| Compound | Symmetry | System | Theory | Remark | Result |
|---|---|---|---|---|---|
| fergusonite YNbO4 | C2/c | Ti on Nb's site | r2SCAN with HSE06 band edges | further charges may be stable | number of unpaired electrons in the +2 charge state 1; number of unpaired electrons in the 0 charge state 1; number of unpaired electrons in the -1 charge state 0.00 |
| Cu2Se3Si | #9 | Si-site vacancy (V_Si) | r2SCAN with HSE06 band edges | further charges may be stable | number of unpaired electrons in the 0 charge state 0.00; number of unpaired electrons in the -1 charge state 1; number of unpaired electrons in the -2 charge state 2 |
| Ca2ZnN2 | I4/mmm | Ca on Zn's site | r2SCAN with HSE06 band edges | - | number of unpaired electrons in the +1 charge state 1; number of unpaired electrons in the 0 charge state 0.00 |
| CaMgSe2 | #166 | Se self-interstitial (Se_i) | r2SCAN with HSE06 band edges | - | number of unpaired electrons in the +2 charge state 0.00; number of unpaired electrons in the +1 charge state 1; number of unpaired electrons in the 0 charge state 0.00; number of unpaired electrons in the -1 charge state 1; number of unpaired electrons in the -2 charge state 0.00 |
| kesterite Cu2ZnGeS4 | I-4 | N on S's site | r2SCAN with HSE06 band edges | - | number of unpaired electrons in the 0 charge state 1; number of unpaired electrons in the -1 charge state 0.00 |
| C10H12CdN4O4 | #2 | N-site vacancy (V_N), lattice site 2i, frac. coords [0.23, 0.12, 0.24] | r2SCAN+rVV10 with HSE06 band edges | - | number of unpaired electrons in the +1 charge state 0.00; number of unpaired electrons in the 0 charge state 1; number of unpaired electrons in the -1 charge state 0.00 |
| CrK3MnO8 | #160 | O-site vacancy (V_O), crystallographic site 9b, atomic coordinates (0.18, 0.82, 0.3) | r2SCAN with HSE06 band edges | further charges may be stable | number of unpaired electrons in the +2 charge state 0.00; number of unpaired electrons in the +1 charge state 1 |
| wurtzite-derived Mg2N3Sb | - | Sb-site vacancy (V_Sb) | r2SCAN with HSE06 band edges | - | number of unpaired electrons in the +3 charge state 0.00; number of unpaired electrons in the +2 charge state 1; number of unpaired electrons in the +1 charge state 0.00; number of unpaired electrons in the -1 charge state 0.00 |
| brownmillerite In2O5Sr2 | #46 | substitutional N impurity at the O site (N_O), crystallographic site 4b, atomic coordinates (0.25, 0.62, 0.39) | r2SCAN with HSE06 band edges | - | number of unpaired electrons in the 0 charge state 1; number of unpaired electrons in the -1 charge state 0.00 |
| rutile tin dioxide | - | substitutional Ru impurity at the Sn site (Ru_Sn) | r2SCAN with HSE06 band edges | - | number of unpaired electrons in the +1 charge state 3; number of unpaired electrons in the 0 charge state 2 |
| YAG (Y3Al5O12) | Ia-3d | Mg on Y's site | r2SCAN with HSE06 band edges | further charges may be stable | number of unpaired electrons in the +1 charge state 0.00; number of unpaired electrons in the 0 charge state 1; number of unpaired electrons in the -1 charge state 0.00 |
| MgO | Fm-3m | C on Mg's site | r2SCAN with HSE06 band edges | further charges may be stable | number of unpaired electrons in the +2 charge state 0.00; number of unpaired electrons in the +1 charge state 1; number of unpaired electrons in the 0 charge state 0.00; number of unpaired electrons in the -2 charge state 2 |
| AlO6ScTe | #163 | Sc-site vacancy (V_Sc) | r2SCAN with HSE06 band edges | - | number of unpaired electrons in the -2 charge state 1; number of unpaired electrons in the -3 charge state 0.00 |
| fluoborite (BF3Mg3O3) | - | F-site vacancy (V_F) | r2SCAN with HSE06 band edges | - | number of unpaired electrons in the +1 charge state 0.00; number of unpaired electrons in the 0 charge state 1; number of unpaired electrons in the -1 charge state 0.00 |
| MgO6PdPt2 | #65 | Pt-site vacancy (V_Pt) | r2SCAN with HSE06 band edges | - | number of unpaired electrons in the -2 charge state 2; number of unpaired electrons in the -3 charge state 1; number of unpaired electrons in the -4 charge state 0.00 |
| BeGeAs2 | I-42d | Be vacancy | r2SCAN with HSE06 band edges | further charges may be stable | number of unpaired electrons in the -1 charge state 1; number of unpaired electrons in the -2 charge state 0.00 |
| tantala (Ta2O5) | #8 | Li in an interstitial position (Li_i) | r2SCAN with HSE06 band edges | further charges may be stable | number of unpaired electrons in the +1 charge state 0.00; number of unpaired electrons in the 0 charge state 1 |
| CdMgSeTe | #160 | Mg-site vacancy (V_Mg) | r2SCAN+rVV10 with HSE06 band edges | further charges may be stable | number of unpaired electrons in the -1 charge state 1; number of unpaired electrons in the -2 charge state 0.00 |
| monoclinic aluminum niobate | - | substitutional N impurity at the O site (N_O), lattice site 4i, frac. coords [0.27, 0, 0.17] | r2SCAN with HSE06 band edges | - | number of unpaired electrons in the +3 charge state 0.00; number of unpaired electrons in the +2 charge state 1; number of unpaired electrons in the +1 charge state 0.00; number of unpaired electrons in the -1 charge state 0.00 |
| lanthanum zirconate pyrochlore | - | La-site vacancy (V_La) | r2SCAN with HSE06 band edges | - | number of unpaired electrons in the +3 charge state 0.00; number of unpaired electrons in the +2 charge state 1; number of unpaired electrons in the +1 charge state 0.00; number of unpaired electrons in the 0 charge state 1; number of unpaired electrons in the -1 charge state 0.00; number of unpaired electrons in the -3 charge state 0.00 |
| CdHg2S4Zn | #121 | substitutional N impurity at the S site (N_S) | r2SCAN with HSE06 band edges | further charges may be stable | number of unpaired electrons in the +3 charge state 2; number of unpaired electrons in the +2 charge state 1; number of unpaired electrons in the -1 charge state 0.00 |
| BiO3Y | #62 | substitutional N impurity at the O site (N_O), 8d site (0.18, 0.57, 0.66) | r2SCAN with HSE06 band edges | - | number of unpaired electrons in the +3 charge state 0.00; number of unpaired electrons in the +2 charge state 1; number of unpaired electrons in the +1 charge state 0.00; number of unpaired electrons in the 0 charge state 1; number of unpaired electrons in the -1 charge state 0.00 |
| ilmenite zinc metastannate | - | substitutional N impurity at the O site (N_O) | r2SCAN with HSE06 band edges | - | number of unpaired electrons in the +3 charge state 0.00; number of unpaired electrons in the +1 charge state 2; number of unpaired electrons in the 0 charge state 1; number of unpaired electrons in the -1 charge state 0.00 |
| Hg3CdS4 | I-42m | Mn on Cd's site | r2SCAN+rVV10 with HSE06 band edges | - | number of unpaired electrons in the +1 charge state 4; number of unpaired electrons in the 0 charge state 5 |
| O8SrTe3 | #84 | Te-site vacancy (V_Te), Wyckoff 4j, x = 0.44, y = 0.22, z = 0 | r2SCAN with HSE06 band edges | further charges may be stable | number of unpaired electrons in the -1 charge state 1; number of unpaired electrons in the -2 charge state 0.00; number of unpaired electrons in the -3 charge state 1; number of unpaired electrons in the -4 charge state 0.00 |
| Br3Li6N | #73 | Br-on-N antisite defect (Br_N), position 8a, x/a = 0, y/b = 0, z/c = 0 | r2SCAN with HSE06 band edges | further charges may be stable | number of unpaired electrons in the +2 charge state 0.00; number of unpaired electrons in the +1 charge state 1; number of unpaired electrons in the 0 charge state 0.00 |
| H5PdRb3 | #127 | substitutional Ca impurity at the Rb site (Ca_Rb), site multiplicity 4, Wyckoff letter h, frac. coords 0.18 0.68 0.5 | r2SCAN with HSE06 band edges | further charges may be stable | number of unpaired electrons in the +1 charge state 0.00; number of unpaired electrons in the 0 charge state 1 |
| 3C-SiC | F-43m | Mg on Si's site | r2SCAN with HSE06 band edges | further charges may be stable | number of unpaired electrons in the -1 charge state 1; number of unpaired electrons in the -2 charge state 0.00 |
| Bi(HSeO3)(SeO3) | Cc | Mg on Bi's site | r2SCAN+rVV10 with HSE06 band edges | further charges may be stable | number of unpaired electrons in the 0 charge state 1; number of unpaired electrons in the -1 charge state 0.00 |
| Sr6Sc2Al4O15 | C2 | N on O's site, site 4c at 0.24 0.3 0.23 | r2SCAN with HSE06 band edges | - | number of unpaired electrons in the +1 charge state 2; number of unpaired electrons in the 0 charge state 1; number of unpaired electrons in the -1 charge state 0.00 |
| LiMo4Nd2O16Tl | #15 | O-site vacancy (V_O), Wyckoff position 8f (0.23, 0.16, 0.87) | r2SCAN with HSE06 band edges | - | number of unpaired electrons in the +2 charge state 0.00; number of unpaired electrons in the +1 charge state 1; number of unpaired electrons in the 0 charge state 0.00; number of unpaired electrons in the -1 charge state 1 |
| In2Mg2Se5 | #164 | substitutional Sn impurity at the In site (Sn_In) | r2SCAN+rVV10 with HSE06 band edges | further charges may be stable | number of unpaired electrons in the +1 charge state 0.00; number of unpaired electrons in the 0 charge state 1 |